## Y$_4$GaTeS$_2$ (P2/m, #10)
r2SCAN results
minimum yttrium–sulfur bond distance d$_{min}$: 2.75 angstrom
minimum yttrium–gallium bond distance d$_{min}$: 2.87 angstrom
minimum yttrium–tellurium bond distance d$_{min}$: 3.01 angstrom

## YSc$_2$Ni$_4$Ge$_4$ (Immm, #71)
r2SCAN results
density of states at the Fermi level: 0.39 per eV per atom

## La$_5$IrS$_4$ (I4/mmm, #139)
HSE06 results
theoretical bandgap energy: 0.00 eV

## In$_4$CrBr$_7$ (C2/m, #12)
HSE06 results
highest Cr on-site moment magnitude within atom-centered spheres: 3.29 μB

## CaZn$_2$Ti$_8$O$_{19}$ (P1, #1)
r2SCAN results
minimum titanium–oxygen bond distance d$_{min}$: 1.83 angstrom
minimum zinc–oxygen bond distance d$_{min}$: 1.96 angstrom
minimum calcium–oxygen bond distance d$_{min}$: 2.30 angstrom

## K$_2$NaRhH$_6$ (P$\bar{3}$m1, #164)
r2SCAN shifted to the HSE06 gap results
ordinary refractive index at 589 nm: 1.71
c-axis refractive index at 589 nm: 1.73

## LaNi$_2$Sn$_2$ (P2$_1$/m, #11)
r2SCAN results
tin 5s occupation number per atom: 1.4
centroid of the occupied Sn 5s PDOS (E$_F$ = 0): -7.71 eV
tin 5p occupation number per atom: 2.9
centroid of the occupied Sn 5p PDOS (E$_F$ = 0): -2.89 eV

## Rb$_3$ScS$_3$ (C2/m, #12)
r2SCAN+rVV10 shifted to the HSE06 gap results
n(589 nm) at 30° from c: 1.87
refractive index n along [010] at λ = 589 nm: 1.94
n (λ = 589 nm, E at 42° to a): 1.96

## NdIr3B2 (P6/mmm)
r2SCAN results
ratio of absorption cross-section to particle volume for a small sphere suspended in water at wavelengths of 400 to 700 nm: 13 μm²/μm³
ratio of absorption cross-section to particle volume for a small sphere suspended in water at wavelengths of 700 to 1350 nm: 4.8 μm²/μm³

## ScHf$_3$Zr$_2$N$_6$ (C2/m, #12)
r2SCAN results
elastic stiffness C46: -15.0 GPa

## Sc$_2$MgHfAs$_4$ (P2/m, #10)
r2SCAN results
Sc 3d projected DOS at the Fermi level (states/eV per Sc atom): 0.14
Hf 5d projected DOS at the Fermi level (states/eV per Hf atom): 0.21
As 4s projected DOS at the Fermi level (states/eV per As atom): 0.001
As 4p projected DOS at the Fermi level (states/eV per As atom): 0.10

## Ag2Al3 (P1)
r2SCAN results
ΔE$_f$: 0.01 eV atom⁻¹